[r2SCAN] Be3ZnO4 [I-42m]: lattice constant a = 4.021 Å, lattice constant c = 7.838 Å
[PET-OMat-S (machine-learned potential)] tetragonal ordered Sn0.5Si0.5C3 [I-4]: elastic Debye temperature = 954.2 K
[PET-OMat-S (machine-learned potential)] monoclinic ordered In0.75Al0.25P0.625Sb0.375 [Pm], Ga_{In} center (site 5 of 6), 1 out of 12: substitution energy = 0.04 eV
[PET-MAD-S 1.6 (machine-learned potential)] pyrite-type PtN2: formation energy = 0.32 eV/atom
[r2SCAN] monoclinic SnSi6Ge7 [Cm], Bi_{Ge} center (site 7 of 7), 1 out of 21 (remark: doubtful): substitution energy = 1.70 eV
[WC] monoclinic magnesium cadmium zinc selenide MgCdZnSe3 [Cm], neutral Vac_{Se} center (next to 1 Cd, 1 Mg and 2 Zn), pure-element reservoirs, 36-atom supercell (remark: doubtful: it includes the strain energy of another functional's geometry): formation energy = 3.26 eV
[HISS] rhombohedral cadmium iron sulfide Cd25Fe2S27 [R3m], dopants far apart: net spin moment of the cell = 8 μB, largest spin moment on one atom = 3.678 μB
[AM05] orthorhombic palladium boride Pd2B [Pnnm], Al_{Pd} center, 1 out of 16: density of states within about 0.4 eV of the Fermi level = 0.246 states/eV per atom